Computed values

crystal, space group, system, functional, mean electron effective mass [m_e]
monoclinic W2Mo2SSe7, #6, +3% (001) biaxial strain, LDA, 0.53
monoclinic Ba2SrTi3O9, #6, +1.2% (001) biaxial strain, r2SCAN, 0.67